Calculated properties

formula  system  method  remark  E − E_Pca2_1 [meV per formula unit]
P21/c monoclinic phase of HfO<sub>2</sub> with Si dopants on 3.12% of cation sites and Ce co-dopants on 3.12%  fully relaxed Hf<sub>30</sub>SiCeO<sub>64</sub> supercell, one special quasi-random structure  HSE06 on r2SCAN+rVV10 geometries  not checked against measurements  -64.6
monoclinic (P21/c) HfO2 with N on 1.56% of the anion sites and H on 1.56% of the anion sites  stress-free, Hf32O62NH cell  GGA-PBEsol  not checked against measurements  -67.6
Tm-substituted m-phase HfO<sub>2</sub> (P21/c) with a Tm cation fraction of 6.25% and a compensating O-vacancy fraction of 1.56%  fully relaxed Hf<sub>30</sub>Tm<sub>2</sub>O<sub>63</sub> supercell, one special quasi-random structure  GGA-PBEsol  not checked against measurements  -52.1
tetragonal (P42/nmc) Hf0.5Zr0.5O2 with Al on 12.5% of the cation sites and W on 6.25% of the cation sites  stress-free, one quasi-random Hf13Zr13Al4W2O64 cell  HSE06 on r2SCAN+rVV10 geometries  the same calculation in r2SCAN+rVV10 missed its lab check; the tetragonal cell is distorted, and is tetragonal only on average  -51.7
Hf<sub>0.75</sub>Zr<sub>0.25</sub>O<sub>2</sub> in the orthorhombic Pbcn structure with 3.12% Ge substitution on the cation sublattice  fully relaxed Hf<sub>23</sub>Zr<sub>8</sub>GeO<sub>64</sub> supercell, one special quasi-random structure  r2SCAN+rVV10  not checked against measurements  57.4
P21/c monoclinic phase of HfO<sub>2</sub> with Si dopants on 6.25% of cation sites and Ce co-dopants on 6.25%  fully relaxed Hf<sub>28</sub>Si<sub>2</sub>Ce<sub>2</sub>O<sub>64</sub> supercell, one special quasi-random structure  HSE06 on r2SCAN+rVV10 geometries  not checked against measurements  -61.3
monoclinic (P21/c) HfO2 with Y on 12.5% of the cation sites and W on 6.25% of the cation sites  stress-free, one quasi-random Hf26Y4W2O64 cell  r2SCAN+rVV10  not checked against measurements  -35.4
orthorhombic antipolar HfO<sub>2</sub> (space group No. 61, Pbca) containing barium on 6.25% and tungsten on 6.25% of its cation sites  fully relaxed Hf<sub>28</sub>Ba<sub>2</sub>W<sub>2</sub>O<sub>64</sub> supercell, one special quasi-random structure  r²SCAN  not checked against measurements  -7.0
non-polar Pbcn phase of HfO<sub>2</sub> with 3.12% of the cations replaced by Mg and 6.25% by Nb  fully relaxed Hf<sub>29</sub>Nb<sub>2</sub>MgO<sub>64</sub> supercell, one special quasi-random structure  LDA  not checked against measurements  111.9
non-polar orthorhombic (Pbcn) ZrO2 with Sc on 6.25% of the cation sites and Cl on 3.12% of the anion sites  stress-free, one quasi-random Zr30Sc2O62Cl2 cell  HSE06 on r2SCAN+rVV10 geometries  not checked against measurements  11.1
Gd-substituted m-phase Hf<sub>0.75</sub>Zr<sub>0.25</sub>O<sub>2</sub> (P21/c) with a Gd cation fraction of 6.25% and a compensating O-vacancy fraction of 1.56%  fully relaxed Hf<sub>23</sub>Zr<sub>7</sub>Gd<sub>2</sub>O<sub>63</sub> supercell, one special quasi-random structure  LDA  not checked against measurements  -32.6
P21/c monoclinic phase of ZrO<sub>2</sub> with Sr dopants on 3.12% of cation sites and Ta co-dopants on 6.25%  fully relaxed Zr<sub>29</sub>Ta<sub>2</sub>SrO<sub>64</sub> supercell, one special quasi-random structure  r²SCAN  not checked against measurements  -44.2